DFT results

crystal  symmetry  system  method  remark  result
In7P2As2Sb3  P1  -  MS-B86bl  -  calculated energy of the lowest unoccupied state relative to the highest occupied state 0.000 eV
Nb3Al2C  P4_132  zinc dopant on an aluminum site, 6.25% Zn  DFT-LDA  -  calculated energy of the lowest unoccupied state relative to the highest occupied state 0.000 eV
Cs3FeBr5  I4/mcm  selenium dopant on a bromine site (next to 1 Fe), 1 in 20  DFT (PBEsol)  -  calculated energy of the lowest unoccupied state relative to the highest occupied state 0.000 eV
Tl2Cu2GeTe4  Fmm2  -  SOGGA  -  calculated energy of the lowest unoccupied state relative to the highest occupied state 0.000 eV
ordered In0.75Ga0.25As  Amm2  germanium dopant on a gallium site, 1 in 4  DFT (r2SCAN)  -  calculated energy of the lowest unoccupied state relative to the highest occupied state 0.000 eV
ordered Sn0.2Si0.8  Cm  neutral tin-on-silicon antisite defect (site 4 of 5), 30-atom cell  DFT-LDA  -  calculated energy of the lowest unoccupied state relative to the highest occupied state 0.055 eV
In5Ga2As7  R3m  germanium dopant on a gallium site (site 1 of 2), 25% Ge  PBEsol+D3  -  calculated energy of the lowest unoccupied state relative to the highest occupied state 0.000 eV
Sr2As  I4/mmm  bismuth dopant on an arsenic site, 1 in 10  hybrid DFT (HSE06)  -  calculated energy of the lowest unoccupied state relative to the highest occupied state 0.103 eV
ZrO2  P42/nmc  Au substituting for Zr, 1 in 16  TM  -  calculated energy of the lowest unoccupied state relative to the highest occupied state 0.630 eV
NbS2Br2  -  tellurium dopant on a bromine site in a sheet, 1 in 12  WC  -  calculated energy of the lowest unoccupied state relative to the highest occupied state 0.351 eV
cubic antiperovskite Ca3GeO  -  scandium dopant on a calcium site, 1 in 24  WC  -  calculated energy of the lowest unoccupied state relative to the highest occupied state 0.000 eV
Ga5AlAs3Sb3  P3m1  -  DFT-LDA  -  calculated energy of the lowest unoccupied state relative to the highest occupied state 0.000 eV
rhombohedral molybdenum disulfide  -  bismuth dopant on a molybdenum site, 1 in 12  r2SCAN+D3(BJ)  -  calculated energy of the lowest unoccupied state relative to the highest occupied state 0.000 eV
GST124  R3m  platinum dopant on a germanium site, 1 in 4  hybrid DFT (HSE06)  -  calculated energy of the lowest unoccupied state relative to the highest occupied state 0.041 eV
ordered In0.25Ga0.75Sb  R3m  -  DFT (PBEsol)  -  calculated energy of the lowest unoccupied state relative to the highest occupied state 0.000 eV
CoAl2S4  I4_1/amd  -  DFT-LDA  not the ground state  calculated energy of the lowest unoccupied state relative to the highest occupied state 0.000 eV
Ba2Se3  I4_1md  arsenic dopant on a selenium site (5-fold site), 1 in 18  DFT (PBEsol)  doubtful: it relaxed to a cell whose proportions differ from the given one's by over 8%  calculated energy of the lowest unoccupied state relative to the highest occupied state 0.110 eV
AuCoO2  R-3m  neutral gold-on-cobalt antisite defect, 28-atom cell  DFT (PBEsol)  -  calculated energy of the lowest unoccupied state relative to the highest occupied state 0.000 eV
ZnFePO5  P-1  neutral Fe interstitial, 32-atom cell  HISS  -  calculated energy of the lowest unoccupied state relative to the highest occupied state 0.827 eV; net magnetic moment of the simulation cell (spin only) 4 μ_B; largest atomic spin magnetic moment 4.261 μ_B
Sn5Ge3Si4  P3m1  arsenic dopant on a germanium site (next to 3 Ge and 1 Sn), 1 in 9  hybrid DFT (HSE06)  -  calculated energy of the lowest unoccupied state relative to the highest occupied state 0.000 eV
Ta2Te2Se  -  neutral selenium vacancy in a sheet, 30-atom cell  DFT (r2SCAN)  -  calculated energy of the lowest unoccupied state relative to the highest occupied state 0.000 eV
HfZrTiS6  P3m1  phosphorus dopant on a sulfur site (site 1 of 6), 1 in 24  TPSS  -  calculated energy of the lowest unoccupied state relative to the highest occupied state 0.000 eV
Cs2NaMnH6  P-3m1  -  N12-SX  -  calculated energy of the lowest unoccupied state relative to the highest occupied state 2.927 eV; largest atomic spin magnetic moment 1.916 μ_B
Sn2Ge6SeTe7  P1  neutral Sn interstitial, 32-atom cell  optPBE-vdW  -  calculated energy of the lowest unoccupied state relative to the highest occupied state 0.000 eV
Hg5ZnTe6  P3m1  -  hybrid DFT (HSE06)  -  calculated energy of the lowest unoccupied state relative to the highest occupied state 0.115 eV
cubic hafnium(IV) nitride  I-43d  palladium dopant on a hafnium site, 16.7% Pd  hybrid DFT (HSE06)  -  calculated energy of the lowest unoccupied state relative to the highest occupied state 0.781 eV
21R-SiC  R3m  S substituting for C (site 6 of 7), 14.3% S  DFT (PBEsol)  -  calculated energy of the lowest unoccupied state relative to the highest occupied state 0.000 eV
2H-molybdenum diselenide  P6_3/mmc  palladium dopant on a molybdenum site, 1 in 8  mBEEF  -  calculated energy of the lowest unoccupied state relative to the highest occupied state 0.000 eV
TiPdSi  Pnma  indium dopant on a palladium site, 1 in 16  r2SCAN+D3(BJ)+SOC  -  calculated energy of the lowest unoccupied state relative to the highest occupied state 0.000 eV
YHBrI  P-6m2  neutral I vacancy, 32-atom cell  r2SCAN50  -  calculated energy of the lowest unoccupied state relative to the highest occupied state 3.257 eV; net magnetic moment of the simulation cell (spin only) 1 μ_B; largest atomic spin magnetic moment 0.133 μ_B
Na2CdSnBr6  R3  In substituting for Sn, 1 in 4  PBE0  -  calculated energy of the lowest unoccupied state relative to the highest occupied state 1.510 eV; net magnetic moment of the simulation cell (spin only) 1 μ_B; largest atomic spin magnetic moment 0.367 μ_B
Ca2LaRuO6  R-3  iridium dopant on a ruthenium site, 1 in 4  B1WC  -  calculated energy of the lowest unoccupied state relative to the highest occupied state 0.000 eV; net magnetic moment of the simulation cell (spin only) 11 μ_B; largest atomic spin magnetic moment 2.108 μ_B